Q: What does DFT (r2SCAN) give for a sheet of Ga6TeSe2S3 (remark: doubtful: the cell and its end members may not have kept one structure)?
A: The mixing energy relative to isostructural Ga₂SeS and Ga₂TeS sheets is -3.489 meV atom⁻¹.

Q: What does DFT-PBE give for magnesium titanium trioxide (space group C2/m)?
A: The shortest interatomic distance is 1.811 Å.

Q: What does DFT-PBEsol give for substitutional P on the Ge site (2-fold site) in SnSi₃C₂Ge₂ (space group Pmm2) (at a (001) biaxial strain of +3% (ordered structure's axes), site fraction 1/8)?
A: The cell length a is 3.222 Å, the cell length b is 8.071 Å, the unit-cell parameter c is 5.258 Å, the ⟨dNN⟩ (dopant site, 2-fold coordination) is 2.349 Å and the per-atom volume change ΔV/V0 is -0.598 %.

Task: estimate the PBE+D3 result for Si2CO6 (space group C222) (remark: doubtful).
Answer: hole eff. mass (directional harmonic avg.) 2.436 m_0

Q: What does hybrid DFT (HSE06) give for a (100)-oriented surface of gallium aluminum antimonide Ga₃Al₂Sb₅ (space group Imm2) (6.5 Å thin film)?
A: The conduction band minimum below the vacuum level is 4.53 eV.

Task: estimate the DFT-PBEsol result for the PbHCl (11-20) surface (space group P6₃/mmc) (7.8 Å thin film).
Answer: film thickness (nucleus to nucleus) 5.740 Å and shortest interatomic distance 1.967 Å

Task: estimate the MACE-MPA-0 (machine-learned potential) result for the tungsten molybdenum boride WMoB₂ (space group I-4m2).
Answer: V/N 10.5 Å^3/atom

Q: What does DFT-PBEsol give for a neutral vacancy on the O sublattice in scandium orthoaluminate (space group R3c) (supercell size: 40 atoms, reference: pure elements)?
A: The formation energy is 6.66 eV.